Task: estimate the HSE06 on r2SCAN geometries result for Mo interstitial at the interstitial-type Frank partial dislocation in silicon (Fd-3m) (Burgers vector 1/3⟨111⟩, line along ⟨110⟩, fault plane (111), core structure: 5/7 ring, with every atom fourfold, one defect per 15.4 Å of line) (remark: the same calculation in r2SCAN missed its lab check).
Answer: segregation energy to the dislocation for charge state 0, sign chosen so that positive means attraction 0.86 eV and segregation energy to the dislocation for charge state +1, sign chosen so that positive means attraction 0.85 eV